Computed values

amorphous MoO3 with 4.1 OH per nm² (a model of molybdenum's native oxide), reaction C4H12NSi* + H2 → C4H13NSi + H* at a full inhibitor layer of bis(dimethylamino)dimethylsilane (bound by SiMe2(NMe2)2 + H* → SiC4H12N* + C2H7N; 2.0 per nm²), 1.46 nm² cell, gas at 10 Pa / transition-state theory on HSE06-D3(BJ)//r2SCAN+rVV10 (remark: r2SCAN+rVV10 missed its lab check on layers' densities and losses; from a constrained structure, not a true saddle; one patch of a glass that a learned potential made; with estimated vibrations) / log₁₀ of the net reaction rate per surface site (s⁻¹) at 150 °C, side reactions ignored: -17.6 / log₁₀ of the net reaction rate per surface site (s⁻¹) at 250 °C, side reactions ignored: -13.5 / log₁₀ of the net reaction rate per surface site (s⁻¹) at 350 °C, side reactions ignored: -10.7 / log₁₀ of the net reaction rate per surface site (s⁻¹) at 450 °C, side reactions ignored: -8.6
amorphous SiO2 with a methylated surface, used as a model of SiOCH, having 2.8 Si-CH3 and 1.4 OH per square nanometer, reaction Ru(tmm)(CO)3 → Ru(tmm)(CO)2* + CO (Ru(tmm)(CO)3 = tricarbonyl(trimethylenemethane)ruthenium) at a full inhibitor layer of (3-aminopropyl)triethoxysilane (bound by APTES + H* → SiC7H18NO2* + C2H6O; 0.7 per nm²), surface cell area 1.45 nm², p = 10 Pa / transition-state theory on optB88-vdW//r2SCAN+rVV10 (remark: not checked against measurements; one patch of a glass that a learned potential made; the slab may have a lower form; with estimated vibrations) / log₁₀ of the net reaction rate per surface site (s⁻¹) at 150 °C, side reactions ignored: -13.6 / log₁₀ of the net reaction rate per surface site (s⁻¹) at 250 °C, side reactions ignored: -11.0 / log₁₀ of the net reaction rate per surface site (s⁻¹) at 350 °C, side reactions ignored: -9.2
amorphous Al2O3 with 7.2 OH per nm², carrying the product of O-H* + MoOF4 → O-MoOF3* + HF, reaction MoOF3* + H2 → MoHOF2* + HF, 1.11 nm² cell, gas at 10 Pa / transition-state theory on optB88-vdW//r2SCAN+rVV10 (remark: not checked against measurements; a lower path may exist; one patch of a glass that a learned potential made; the slab has a lower form) / log₁₀ of the net reaction rate per surface site (s⁻¹) at 150 °C, side reactions ignored: -13.5 / log₁₀ of the net reaction rate per surface site (s⁻¹) at 250 °C, side reactions ignored: -10.4 / log₁₀ of the net reaction rate per surface site (s⁻¹) at 350 °C, side reactions ignored: -8.4 / log₁₀ of the net reaction rate per surface site (s⁻¹) at 450 °C, side reactions ignored: -6.9
OH-terminated monoclinic HfO2(-111) (2.3 terminal and 2.3 bridging OH nm⁻²), reaction Hf(NMe2)4 → Hf(NMe2)3* + NMe2* (Hf(NMe2)4 = tetrakis(dimethylamido)hafnium) at a full inhibitor layer of aniline (bound by aniline + OH* → C6H6N* + H2O; 4.6 per nm²), less one molecule per cell,, surface cell area 1.31 nm², p = 10 Pa / transition-state theory on ωB97M-V//r2SCAN+rVV10 (remark: not checked against measurements; from a constrained structure, not a true saddle; the final products' energy is unknown; with estimated vibrations) / log₁₀ of the net reaction rate per surface site (s⁻¹) at 150 °C, side reactions ignored: -46.6 / log₁₀ of the net reaction rate per surface site (s⁻¹) at 250 °C, side reactions ignored: -39.4 / log₁₀ of the net reaction rate per surface site (s⁻¹) at 350 °C, side reactions ignored: -34.5
clean Mo(110), reaction [C6H17N2Si]* + Ru(tmm)(CO)3 → [C6H17N2Si]Ru(tmm)(CO)2* + CO (Ru(tmm)(CO)3 = tricarbonyl(trimethylenemethane)ruthenium) at a full inhibitor layer of bis(dimethylamino)dimethylsilane (bound by SiMe2(NMe2)2 → SiC6H17N2* + ½ H2; 2.0 per nm²), surface cell area 1.54 nm², p = 10 Pa / transition-state theory on optB88-vdW//r2SCAN+rVV10 (remark: not checked against measurements; an upper limit; from a constrained structure, not a true saddle; the final products' energy is unknown; the true top may be higher; with estimated vibrations) / log₁₀ of the net reaction rate per surface site (s⁻¹) at 150 °C, side reactions ignored: -17.2 / log₁₀ of the net reaction rate per surface site (s⁻¹) at 250 °C, side reactions ignored: -14.5 / log₁₀ of the net reaction rate per surface site (s⁻¹) at 350 °C, side reactions ignored: -12.6
Si0.5Ge0.5(100)-(2×1), with one H on each dimer atom, reaction Si-H* + RuO4 → Si-(RuO4·H)*, 1.22 nm² cell, gas at 10 Pa / transition-state theory on rev-vdW-DF2//r2SCAN+rVV10 (remark: this method missed its lab check on sticking probabilities; a lower, reacted state exists; one random arrangement of the alloy) / log₁₀ of the net reaction rate per surface site (s⁻¹) at 150 °C, side reactions ignored: 4.2 / log₁₀ of the net reaction rate per surface site (s⁻¹) at 250 °C, side reactions ignored: 3.9 / log₁₀ of the net reaction rate per surface site (s⁻¹) at 350 °C, side reactions ignored: 3.7 / log₁₀ of the net reaction rate per surface site (s⁻¹) at 450 °C, side reactions ignored: 3.4
clean TiN(100), reaction [C7H8N]* + MoCl5 → Cl* + [C7H8N]MoCl4 at a full inhibitor layer of p-toluidine (bound by toluidine → C7H8N* + ½ H2; 5.6 per nm²), surface cell area 1.78 nm², p = 10 Pa / transition-state theory on r2SCAN+rVV10 (remark: not checked against measurements; from a constrained structure, not a true saddle; the adsorbed precursor is ionized, so this holds only at about one per cell; the final products' energy is unknown; with estimated vibrations) / log₁₀ of the net reaction rate per surface site (s⁻¹) at 250 °C, side reactions ignored: -67.7 / log₁₀ of the net reaction rate per surface site (s⁻¹) at 400 °C, side reactions ignored: -53.1 / log₁₀ of the net reaction rate per surface site (s⁻¹) at 550 °C, side reactions ignored: -43.8
clean W(110), reaction Al(iBu)3 → Al(iBu)2* + iBu* (Al(iBu)3 = triisobutylaluminium) at a full inhibitor layer of aniline (bound by aniline → C6H6N* + ½ H2; 2.7 per nm²), surface cell area 1.48 nm², p = 10 Pa / transition-state theory on rev-vdW-DF2//r2SCAN+rVV10 (remark: not checked against measurements; an unconfirmed saddle; the product can fall back, so it assumes a further step that takes 1 s; with estimated vibrations) / log₁₀ of the net reaction rate per surface site (s⁻¹) at 150 °C, side reactions ignored: -31.7 / log₁₀ of the net reaction rate per surface site (s⁻¹) at 250 °C, side reactions ignored: -28.8 / log₁₀ of the net reaction rate per surface site (s⁻¹) at 350 °C, side reactions ignored: -26.8
clean distorted cubic-phase TaN(100), reaction MoO2Cl2 → MoO2Cl* + Cl* at a full inhibitor layer of pyridine (bound by pyridine → C5H4N* + ½ H2; 5.2 per nm²), surface cell area 1.54 nm², p = 10 Pa / transition-state theory on r2SCAN+rVV10 (remark: not checked against measurements; the adsorbed precursor is ionized, so this holds only at about one per cell; the ideal slab's distortion is peculiar to this cell; the product can fall back, so it assumes a further step that takes 1 s; the reference layer relaxed to a lower form; with estimated vibrations) / log₁₀ of the net reaction rate per surface site (s⁻¹) at 250 °C, side reactions ignored: -18.1 / log₁₀ of the net reaction rate per surface site (s⁻¹) at 400 °C, side reactions ignored: -17.3 / log₁₀ of the net reaction rate per surface site (s⁻¹) at 550 °C, side reactions ignored: -16.8
clean Cu(111), reaction Ru(EtCp)(dmpd) → C14H19Ru* + H* (by C-H scission; Ru(EtCp)(dmpd) = (2,4-dimethylpentadienyl)(ethylcyclopentadienyl)ruthenium) at a full inhibitor layer of acetylacetone (enol) (bound by Hacac → C5H7O2* + ½ H2; 2.7 per nm²), less one molecule per cell,, surface cell area 1.48 nm², p = 10 Pa / transition-state theory on rev-vdW-DF2//r2SCAN+rVV10 (remark: not checked against measurements; assumes that the H is carried off; the inhibitors move aside, over an unknown barrier; with estimated vibrations) / log₁₀ of the net reaction rate per surface site (s⁻¹) at 150 °C, side reactions ignored: -8.6 / log₁₀ of the net reaction rate per surface site (s⁻¹) at 250 °C, side reactions ignored: -7.2 / log₁₀ of the net reaction rate per surface site (s⁻¹) at 350 °C, side reactions ignored: -6.1
clean Ru(0001), reaction MoOCl4 → MoCl4* + O*, surface cell area 1.01 nm², p = 10 Pa / transition-state theory on r2SCAN+rVV10 (remark: this method missed its lab check on sticking probabilities; a higher saddle may lie on the way; a lower path may exist; a lower, reacted state exists; with estimated vibrations) / log₁₀ of the net reaction rate per surface site (s⁻¹) at 150 °C, side reactions ignored: 4.2 / log₁₀ of the net reaction rate per surface site (s⁻¹) at 250 °C, side reactions ignored: 4.2 / log₁₀ of the net reaction rate per surface site (s⁻¹) at 350 °C, side reactions ignored: 4.1 / log₁₀ of the net reaction rate per surface site (s⁻¹) at 450 °C, side reactions ignored: 4.1
clean Ir(111), reaction SiC5H14N* → SiC4H12N* + CH* + H* at a full inhibitor layer of (dimethylamino)trimethylsilane (bound by SiMe3(NMe2) → SiC5H14N* + ½ H2; 1.9 per nm²), simulation cell cross-section 1.59 nm² / transition-state theory on r2SCAN+rVV10 (remark: this method missed its lab check on layers' densities and losses; faster ways of decomposing weren't searched; other bonds change too; the product can fall back, so it assumes a further step that takes 1 s; the products may lie far above their lowest places; with estimated vibrations) / log₁₀ of the net reaction rate per surface site (s⁻¹) at 150 °C, side reactions ignored: 8.3 / log₁₀ of the net reaction rate per surface site (s⁻¹) at 250 °C, side reactions ignored: 9.2 / log₁₀ of the net reaction rate per surface site (s⁻¹) at 350 °C, side reactions ignored: 9.5 / log₁₀ of the net reaction rate per surface site (s⁻¹) at 450 °C, side reactions ignored: 8.4
amorphous Si3N4 with 4.3×10¹⁴ cm⁻² NH2 and 4.3×10¹⁴ cm⁻² NH, reaction Mo(CO)6 → Mo(CO)5* + CO at a full inhibitor layer of octylphosphonic acid (bound by OctPO3H2 + NH2* → PC8H18O3* + NH3; 4.3 per nm²), less one molecule per cell,, surface cell area 1.16 nm², p = 10 Pa / transition-state theory on HSE06-D3(BJ)//r2SCAN+rVV10 (remark: not checked against measurements; a structure isn't fully relaxed; from a constrained structure, not a true saddle; its edge-sharing tetrahedra may be unusually reactive; one patch of a glass that a learned potential made; the final products' energy is unknown; the reference layer relaxed to a lower form; the slab has a lower form; with estimated vibrations) / log₁₀ of the net reaction rate per surface site (s⁻¹) at 150 °C, side reactions ignored: -68.6 / log₁₀ of the net reaction rate per surface site (s⁻¹) at 250 °C, side reactions ignored: -55.6 / log₁₀ of the net reaction rate per surface site (s⁻¹) at 350 °C, side reactions ignored: -46.7
amorphous Ta2O5 with 4.7 OH per nm² after the reaction O-H* + Ru(EtCp)(NC4H4) → O-Ru(EtCp)* + pyrrole, reaction Ru(EtCp)* + H2 → RuH(EtCp)* + H* (with that H on an atom that held the fragment), surface cell area 1.27 nm², p = 10 Pa / transition-state theory on rev-vdW-DF2//r2SCAN+rVV10 (remark: not checked against measurements; one patch of a glass that a learned potential made; the product can fall back, so it assumes a further step that takes 1 s; the slab has a lower form; with estimated vibrations) / log₁₀ of the net reaction rate per surface site (s⁻¹) at 150 °C, side reactions ignored: -16.7 / log₁₀ of the net reaction rate per surface site (s⁻¹) at 250 °C, side reactions ignored: -15.7 / log₁₀ of the net reaction rate per surface site (s⁻¹) at 350 °C, side reactions ignored: -15.1 / log₁₀ of the net reaction rate per surface site (s⁻¹) at 450 °C, side reactions ignored: -14.6
bare CoSi2(111) slab with a Si-Co-Si top trilayer, reaction [C6H5N]H* + MoO2Cl2 → [C6H5N]MoOCl2(OH)* at a full inhibitor layer of aniline (bound by aniline → C6H6N* + H*; 3.6 per nm²), surface cell area 1.10 nm², p = 10 Pa / transition-state theory on r2SCAN+rVV10 (remark: not checked against measurements; an unconfirmed saddle; the product can fall back, so it assumes a further step that takes 1 s; with estimated vibrations) / log₁₀ of the net reaction rate per surface site (s⁻¹) at 250 °C, side reactions ignored: -8.2 / log₁₀ of the net reaction rate per surface site (s⁻¹) at 400 °C, side reactions ignored: -9.7 / log₁₀ of the net reaction rate per surface site (s⁻¹) at 550 °C, side reactions ignored: -10.6
(2×1)-reconstructed Si(100) with each dimer capped by one NH2 and one H (NH2 groups all on the same side of the row), reaction Si-H* + MoCl5 → Si-Cl* + MoHCl4 at a full inhibitor layer of butanethiol (bound by BuSH + NH2* → C4H9S* + NH3; 3.4 per nm²), less one molecule per cell,, surface cell area 1.18 nm², p = 10 Pa / transition-state theory on optB88-vdW//r2SCAN+rVV10 (remark: not checked against measurements; an electron may have moved between the precursor and the surface; with estimated vibrations) / log₁₀ of the net reaction rate per surface site (s⁻¹) at 250 °C, side reactions ignored: 2.6 / log₁₀ of the net reaction rate per surface site (s⁻¹) at 400 °C, side reactions ignored: 1.9 / log₁₀ of the net reaction rate per surface site (s⁻¹) at 550 °C, side reactions ignored: 1.5